Calculated properties

Tl2BrCl in P4/mmm
functional: r2SCAN+rVV10
theoretical band gap: 2.2 eV